Crystal	Space group	System	Method	Remark	Isotropic ²⁹Si hyperfine coupling a [MHz]	Axial ²⁹Si hyperfine coupling b (A∥ = a + 2b) [MHz]
diamond cubic Si	Fd-3m, #227	Se-vacancy pair (Se_Si–V_Si), charge -1, spin 1/2, about Cs symmetry, nucleus: Si with 4 Si at 2.36 Å, 4.08 Å from the atom with the most spin, mean of 2 alike	PBEsol on HSE06 geometries	not a gapped ground state in this method; sensitive to the k-mesh; the isotropic part lacks core polarization	-13.2	-1.38
beta-N4Si3	P63/m, #176	Al dopant on a Si site (Al_Si), charge 0, spin 1/2, about Cs symmetry, nucleus: Si with 4 N at 1.72 to 1.77 Å, 1.77 Å from the atom with the most spin, mean of 2 alike	PBEsol on HSE06 geometries	the isotropic part lacks core polarization	15.7	0.22
4H-CSi	P63mc, #186	F dopant on a C site (F_C), 4H polytype, charge 0, spin 1/2, on the quasi-cubic site of C, about Cs symmetry, nucleus: Si with 4 C at 1.87 to 1.89 Å, 3.33 Å from the atom with the most spin	DD-PBE0 on HSE06 geometries	the isotropic part lacks core polarization	-40.1	-3.57
low quartz (O2Si)	-	Cr dopant on a Si site (Cr_Si), charge 0, spin 1, about C2 symmetry, nucleus: Si with 4 O at 1.61 to 1.62 Å, 3.13 Å from the atom with the most spin, mean of 2 alike, the lower in isotropic coupling's size of 2 such	DD-PBE0 on HSE06 geometries	the isotropic part lacks core polarization	-3.31	-0.78
zinc-blende Si0.5Ge0.5	-	interstitial C (C_i), an ordered alloy, charge +1, spin 1/2, about C2v symmetry, nucleus: Si with 4 Ge at 2.38 to 2.40 Å, 6.94 Å from the atom with the most spin, mean of 4 alike	DD-PBE0 on HSE06 geometries	sensitive to the k-mesh; the isotropic part lacks core polarization	-3.88	-0.05
sinoite (N2OSi2)	-	Sb dopant on a Si site (Sb_Si), charge 0, spin 1/2, about C1 symmetry, nucleus: Si with 1 O at 1.60 Å and 3 N at 1.69 to 1.75 Å, 3.07 Å from the atom with the most spin	r²SCAN on HSE06 geometries	the isotropic part lacks core polarization	7.10	-1.38